First-principles data

Q: What does rev-vdW-DF2 give for the band of the O-H stretch of hydrogen-bonded OH bonded to Hf and Si (one mode per cell) at the reacting site after the step O-Hf(C5H5)(OH)2* + H2O → O-Hf(OH)3* + CpH (earlier: HfCp(NMe2)3 binds at O-H and loses NMe2 as HNMe2, then H2O replaces the grafted group's NMe2 with OH, releasing HNMe2 (twice)) on α-cristobalite SiO2(101) with 4.9 single silanols per nm² (1.6 nm² cell) (remark: not checked against measurements; the product may have lower forms)?
A: The infrared intensity (per cell, field normal to the surface) is 160 km/mol.

Task: estimate the PBEsol result for the band of the free N-H stretch of hydrogen-bonded NH2 bonded to Hf and Si (one mode per cell) at the reacting site after the step N-H* + HfCl4 → N-HfCl3* + HCl on β-Si$_{3}$N$_{4}$(10$\bar{1}$0) with 4.5 NH$_{2}$/nm² and 4.5 NH/nm² (1.3 nm² per periodic cell) (remark: not checked against measurements; the product may have lower forms; rough, from few k-points).
Answer: infrared intensity (per cell, summed over both in-plane directions) 24 km/mol

Task: estimate the PBEsol result for the band of the bend of SiH bonded to four Si (mixed with the bend of GeH bonded to three Si; 2 modes per cell) at the reacting site before the step H* + H* → H2(g) (at an adatom and the nearest rest atom (Si-H and Ge-H)) on otherwise clean Si(111)-2×2 with adatoms (1.5 nm² per periodic cell) (remark: not checked against measurements; rough, from few k-points).
Answer: infrared intensity (per cell, summed over both in-plane directions) 400 km/mol

Q: What does rev-vdW-DF2 give for the band of the symmetric C-H stretch of CH2 bonded to C and N (the lower in wavenumber of 2 such; one mode per cell) at the reacting site after the step Hf(NEtMe)4 → Hf(NEtMe)3* + NEtMe* on clean p(2×2)-reconstructed Ge(100) surface with asymmetric dimers (1.3 nm² per periodic cell) (remark: not checked against measurements; the product may have lower forms)?
A: The infrared intensity (per cell, field normal to the surface) is 20 km/mol.

Q: What does rev-vdW-DF2 give for the band of the skeletal bend at C bonded to O and W (mixed with the skeletal bend at W bonded to four C and four Ru; the lower in wavenumber of 2 such; 2 modes per cell) at the reacting site after the step W(CO)5* → W(CO)4* + CO* (earlier: W(CO)6 dissociates at its bond to CO) on clean Ru(0001) (1.0 nm² per periodic cell) (remark: not checked against measurements; the product may have lower forms)?
A: The infrared intensity (per cell, field normal to the surface) is 0.0 km/mol.

Q: What does PBEsol give for the band of the bend of OH bonded to Ga and In (the highest in wavenumber of 4 such; one mode per cell) at the reacting site before the step O-H* + O-AlCl2* → (O)2AlCl* + HCl (earlier: AlCl3 monomer binds at O-H and loses Cl as HCl) on a-InGaZnO$_{4}$ with 6.9 surface OH sites per nm² (1.2 nm² per periodic cell) (remark: not checked against measurements; one small patch, and a learned potential made the glass; other bonds also changed, which the equation doesn't show)?
A: The infrared intensity (per cell, field normal to the surface) is 3.2 km/mol.

Task: estimate the r2SCAN+rVV10 result for the band of the C-O stretch of CO bonded to Ru (the lower in wavenumber of 2 such; one mode per cell) at the reacting site after the step Ru(dmbd)(CO)3 → Ru(dmbd)(CO)2* + CO* (dmbd = 2,3-dimethylbutadiene) on clean Al(111) (1.1 nm² per periodic cell) (remark: not checked against measurements; the product may have lower forms).
Answer: infrared intensity (per cell, field normal to the surface) 0.6 km/mol

Q: What does r2SCAN+rVV10 give for the band of the bend of OH bonded to two Hf (the 4th highest in wavenumber of 5 such; 2 modes per cell) at the reacting site after the step O-H* + (O)2HfCl2* → (O)3HfCl* + HCl (earlier: HfCl4 binds at O-H and loses Cl as HCl, then the grafted group loses Cl as HCl to another O-H; one surface proton had also moved) on OH-terminated monoclinic HfO$_{2}$(001) (7.6 bridging OH nm⁻²) (1.1 nm² per periodic cell) (remark: not checked against measurements; the product may have lower forms)?
A: The infrared intensity (per cell, field normal to the surface) is 34 km/mol.

Task: estimate the r2SCAN+rVV10 result for the band of the symmetric Cu-N stretch of NH bonded to C and two Cu (one mode per cell) at the reacting site after the step aniline → NHPh* + H* (aniline dissociates at a bond to H) on clean Cu(111) (0.9 nm² per periodic cell) (remark: not checked against measurements; the product may have lower forms).
Answer: infrared intensity (per cell, field normal to the surface) 6.0 km/mol

Q: What does PBEsol give for the band of the antisymmetric Si-C stretch of CH3 bonded to Si (mixed with the Al-O stretch of OH bonded to two Al; rock of CH3 bonded to Si; 2 modes per cell) at the reacting site after the step O-H* + SiMe3(NMe2) → O-SiMe3* + HNMe2 on (0001)-oriented α-Al$_{2}$O$_{3}$ with a hydroxylated surface (15.3 bridging OH sites/nm²) (1.4 nm² per periodic cell) (remark: not checked against measurements; the product may have lower forms; rough, from few k-points)?
A: The infrared intensity (per cell, summed over both in-plane directions) is 5.6 km/mol.

Q: What does r2SCAN+rVV10 give for the band of the antisymmetric Si-C stretch of CH3 bonded to Mo and Si (one mode per cell) at the reacting site before the step F* + SiMe3* → SiMe3F (earlier: SiMe3F dissociates at its bond to F) on clean Mo(110) (1.1 nm² per periodic cell) (remark: not checked against measurements)?
A: The infrared intensity (per cell, field normal to the surface) is 0.0 km/mol.